PBEsol predicts that Ni2Zn2SbAs [P4mm] has a c33 of 214.5 GPa and a c44 of 57.44 GPa.